{"compound": "S at the Σ7 (21-30)[0001] symmetric tilt grain boundary in hcp Ru", "system": "substituting for Ru, 3.28 solute atoms per nm²", "method": "PBEsol + Landauer transport", "remark": "the same calculation in r2SCAN missed its lab check on pure metals' clean boundaries; the solute changed the boundary's structure; may not be converged", "specific resistance added to the clean boundary's [fΩ m²]": 0.229, "specific resistance [fΩ m²]": 0.808, "mean electron reflection probability [%]": 54.1, "Landauer conductance per area [×10¹⁵ S/m²]": 0.6691}
{"compound": "gas-phase ligand exchange Cu(P(CH3)3)(acac) + AlH3 → CuH(P(CH3)3) + AlH2(acac)", "system": "acac: acetylacetonate", "method": "ωB97M-V//ωB97X-D3(BJ)", "remark": "not checked against measurements", "reaction enthalpy at 298 K [kJ/mol]": -138.4, "Gibbs energy of reaction at 100 °C and 1 bar [kJ/mol]": -135.8, "Gibbs energy of reaction at 200 °C and 1 bar [kJ/mol]": -136.0, "Gibbs energy of reaction at 300 °C and 1 bar [kJ/mol]": -136.4, "Gibbs energy of reaction at 400 °C and 1 bar [kJ/mol]": -136.9}
{"compound": "Gd,Ga-codoped polar orthorhombic (Pca2_1) Hf0.5Zr0.5O2 with Gd on 3.12% and Ga on 3.12% of the cation sites and compensating vacancies on 1.56% of the O sites", "system": "stress-free, one quasi-random Hf15Zr15GdGaO63 cell, single domain, axis 1 the long one and 3 along the polarization as counted from fluorite", "method": "HSE06", "remark": "not checked against measurements", "piezoelectric constant d33 [pm/V]": -1.2, "piezoelectric constant d31 [pm/V]": -3.8, "piezoelectric constant d32 [pm/V]": -1.8, "piezoelectric constant d15 [pm/V]": -3.1, "piezoelectric constant d24 [pm/V]": 8.2, "piezoelectric constant d33,f of a clamped film (along c) [pm/V]": -2.72}
{"compound": "amorphous InGaZnO4 (cooled at 3 K/ps)", "system": "Ga atom (bonded to 4 O; 3.52 Å from the defect) at interstitial H (charge -1; as H on metal; nearest metals Ga at 1.6 Å, In at 2.1 Å, Zn at 2.6 Å, Zn at 3.2 Å and Zn at 3.3 Å)", "method": "r2SCAN", "remark": "such values missed their lab check; a learned potential made the glass; usually not the lowest form at this charge; includes a lasting rearrangement of the glass", "quadrupole coupling C_Q of ⁷¹Ga [MHz]": 17.5, "field-gradient asymmetry η": 0.35}
{"compound": "cubic iridium", "space_group": "Fm-3m", "system": "Ir interstitial at the 1/2⟨110⟩ edge dislocation, Burgers vector 1/2⟨110⟩, line along ⟨112⟩, glide plane (111), one defect per 9.4 Å of line", "method": "RPBE on PBEsol geometries", "remark": "the same calculation in r2SCAN missed its lab check in other metals; may not be converged with the cell's size", "binding energy to the dislocation (positive if they attract) [eV]": 7.59}
{"compound": "bare hexagonal La2O3(0001)", "system": "Hf atom (in Cl3Hf; bonded to 3 Cl, and to 2 O of the surface) of the adsorbed product of the step HfCl4 → HfCl3* + Cl*, coverage 0.83 per nm²", "method": "PBEsol ΔSCF on r²SCAN+rVV10 geometries", "remark": "its lab check passed, but had no case like this; its calibration, in a metal, may not carry over; the product may have lower forms; a little less sure, as it converged slowly; less sure for a transition metal in a compound", "core-level Hf 4f7/2 binding energy (from the vacuum level of the adsorbate-free surface, calibrated to one measured line) [eV]": 20.46}
{"compound": "isolated system of one neutral oxygen atom and one neutral zirconium atom", "system": "lowest electronic state found, positive if the Zr end is positive", "method": "scalar-relativistic r²SCAN", "dipole moment (1 Å apart) [D]": -3.29, "dipole moment (1.1 Å apart) [D]": -2.38, "dipole moment (1.2 Å apart) [D]": -1.30, "dipole moment (1.3 Å apart) [D]": -0.17, "dipole moment (1.4 Å apart) [D]": 0.92, "dipole moment (1.5 Å apart) [D]": 1.92}
{"compound": "amorphous mixed oxide of indium, gallium and zinc in the atomic proportions 1:3:6", "system": "Ga atom (neighbours O at 1.75, 1.76 and 1.77 Å; nearest metal Zn at 3.01 Å; 2.41 Å from the defect) at an O vacancy (charge +2; the missing O was bonded to 2 Ga and 2 Zn; nearest metals Zn at 2.4 Å, Ga at 2.4 Å, Zn at 2.5 Å, Ga at 3.0 Å and Zn at 3.1 Å)", "method": "r2SCAN", "remark": "not checked against measurements; a learned potential made the glass; without the cell's charged background, about 0.2 eV higher per unit of positive charge; with the core hole its sign may differ", "initial-state Ga 1s binding-energy shift (relative to its element's mean in the defect-free film) [eV]": 0.83, "initial-state Ga 1s binding-energy shift (relative to the same atom without the defect) [eV]": 1.00}